Calculations on an O atom (bonded to 1 In, 1 Ga and 1 Zn; 2.54 Å from the defect) at interstitial H (charge +1; as a hydroxyl; nearest metals Ga at 2.2 Å, Zn at 2.4 Å, Zn at 2.4 Å, Zn at 2.5 Å and In at 2.7 Å) in amorphous InGaZnO4 (cooled at 3 K/ps) with r2SCAN (remark: such values missed their lab check; a learned potential made the glass) yield a ¹⁷O C_Q of 4.43 MHz and an asymmetry parameter η of the electric field gradient tensor of 0.10.

Calculations on an O atom (bonded to 1 In, 1 Ga and 1 Zn; 3.23 Å from the defect) at interstitial H (charge -1; as a hydroxyl; nearest metals Ga at 2.5 Å, In at 2.7 Å, In at 2.8 Å, In at 3.0 Å and Ga at 3.0 Å) in amorphous In-Ga-Zn oxide (In:Ga:Zn = 2:3:1) with LAK on r²SCAN geometries (remark: such values missed their lab check; a learned potential made the glass; it may ionize in a larger cell; metals trap two of the electrons, and in HSE06 such forms are almost never as stable as charge +1) yield a ¹⁷O C_Q of 3.89 MHz.

With HSE06 on r²SCAN geometries, we obtain for an O atom (bonded to 3 In; 2.96 Å from the defect) at two interstitial H from a split H2 (charge 0; as one H on metal and a hydroxyl; the metals nearest to either H are In at 1.9 Å, In at 2.0 Å, In at 2.5 Å, In at 2.6 Å and In at 2.7 Å) in a-In–Ga–Zn–O with cation ratio In:Ga:Zn = 10:1:1 (remark: such values missed their lab check; a learned potential made the glass) a ¹⁷O C_Q of 3.83 MHz.

Calculations on an O atom (bonded to 1 Ga and 2 Zn; 2.51 Å from the defect) at an O vacancy holding two H (charge 0; as two H on metals; the missing O was bonded to 2 Ga and 1 Zn; nearest metals Ga at 1.7 Å, Ga at 2.0 Å, Zn at 2.4 Å, Zn at 3.0 Å and Zn at 3.3 Å) in amorphous GaZnO_x (Ga/Zn = 1/1) with LAK on r²SCAN geometries (remark: such values missed their lab check; a learned potential made the glass) yield a ¹⁷O C_Q of 4.65 MHz.

Calculations on an O atom (bonded to 3 Ga at 1.82 to 1.89 Å) in amorphous Ga2O3 (defect-free, quenched sample 7) with HSE06 on r²SCAN geometries (remark: such values missed their lab check; a learned potential made the glass) yield a ¹⁷O C_Q of 5.68 MHz.

With r2SCAN, we obtain for an O atom (bonded to 1 In, 1 Ga and 1 Zn; 3.30 Å from the defect) at interstitial H (charge -1; as H on metal; nearest metals Ga at 1.6 Å, Zn at 2.1 Å, In at 2.8 Å, Zn at 3.0 Å and Zn at 3.2 Å) in a-In–Ga–Zn–O with cation ratio In:Ga:Zn = 1:2:1 (remark: such values missed their lab check; a learned potential made the glass; usually not the lowest form at this charge) a ¹⁷O C_Q of 4.30 MHz and an asymmetry parameter η of the electric field gradient tensor of 0.23.

With HSE06 on r²SCAN geometries, we obtain for an O atom (bonded to 2 In and 2 Zn at 1.90 to 2.42 Å) in amorphous In-Ga-Zn oxide (In:Ga:Zn = 3:2:1) (defect-free, quenched sample 7) (remark: such values missed their lab check; a learned potential made the glass; the sign means little, as η is near 1) a ¹⁷O C_Q of -2.55 MHz.

Calculations on an O atom (bonded to 1 In and 3 Zn at 1.94 to 2.19 Å) in amorphous In-Ga-Zn oxide (In:Ga:Zn = 2:1:3) (defect-free, quenched sample 6) with HSE06 on r²SCAN geometries (remark: such values missed their lab check; a learned potential made the glass) yield a ¹⁷O C_Q of 1.26 MHz.

Calculations on an O atom (bonded to 4 Zn; 3.33 Å from the defect) at an O vacancy holding one H (charge -1; as H on metal; the missing O was bonded to 3 In and 1 Zn; nearest metals Zn at 1.8 Å, In at 1.9 Å, Zn at 2.0 Å, In at 2.8 Å and In at 3.7 Å) in amorphous InZnO_x (In/Zn = 1/3) with r2SCAN (remark: such values missed their lab check; a learned potential made the glass; it may ionize in a larger cell; metals trap two of the electrons, and in HSE06 such forms are almost never as stable as charge +1; includes a lasting rearrangement of the glass) yield a ¹⁷O C_Q of -2.10 MHz and an asymmetry parameter η of the electric field gradient tensor of 0.69.

Calculations on an O atom (bonded to 2 Ga and 1 Zn; 2.99 Å from the defect) at an O vacancy with one H 3.6 Å away (charge -1; as H on metal; the missing O was bonded to 2 Ga and 1 Zn; the metals nearest to the vacant site are Ga at 1.5 Å, Ga at 1.6 Å, Zn at 2.1 Å, Ga at 3.2 Å and Ga at 3.2 Å) in amorphous Ga-Zn oxide (Ga:Zn = 2:1) with LAK on r²SCAN geometries (remark: such values missed their lab check; a learned potential made the glass; metals trap two of the electrons; includes a lasting rearrangement of the glass) yield a ¹⁷O C_Q of 4.24 MHz.

With r2SCAN, we obtain for an O atom (bonded to 3 In; to 4 In without the defect; 2.94 Å from the defect) at an O vacancy (charge +2; the missing O was bonded to 2 In and 1 Zn; nearest metals Zn at 2.3 Å, In at 2.5 Å, In at 2.9 Å, Zn at 3.2 Å and In at 3.2 Å) in amorphous InZnO_x (In/Zn = 5/1) (remark: such values missed their lab check; a learned potential made the glass) a ¹⁷O C_Q of 4.32 MHz and an asymmetry parameter η of the electric field gradient tensor of 0.54.

Calculations on an O atom (bonded to 4 Ga; to 3 Ga without the defect; 3.81 Å from the defect) at an O vacancy holding one H (charge -1; as H on metal; the missing O was bonded to 1 In, 1 Ga and 2 Zn; nearest metals Zn at 1.9 Å, Zn at 2.0 Å, Ga at 2.2 Å, In at 2.2 Å and Ga at 3.4 Å) in a-In–Ga–Zn–O with cation ratio In:Ga:Zn = 1:4:1 with LAK on r²SCAN geometries (remark: such values missed their lab check; a learned potential made the glass; metals trap two of the electrons, and in HSE06 such forms are almost never as stable as charge +1; includes a lasting rearrangement of the glass) yield a ¹⁷O C_Q of -4.59 MHz.